With transition-state theory on r2SCAN+rVV10, we obtain for the reaction Si-H* + SiCl4 → Si-SiCl3* + HCl (ligand exchange on a hydrogen-ended surface) on Si(100)-(2×1):H, one H per surface dimer atom (1.18 nm² surface cell) (remark: not checked against measurements) a log10 of the rate of crossing the barrier in s⁻¹ (from the gas at 1 Torr, per free site, 100 °C) of -21.4, a log10 of the rate of crossing the barrier in s⁻¹ (from the gas at 1 Torr, per free site, 200 °C) of -16.4, a log10 of the rate of crossing the barrier in s⁻¹ (from the gas at 1 Torr, per free site, 300 °C) of -13.1, a log10 of the rate of crossing the barrier in s⁻¹ (from the gas at 1 Torr, per free site, 400 °C) of -10.7, a log10 of the rate constant of crossing the barrier in s⁻¹ (from the adsorbed state, 100 °C) of -13.7 and a log10 of the rate constant of crossing the barrier in s⁻¹ (from the adsorbed state, 200 °C) of -8.1.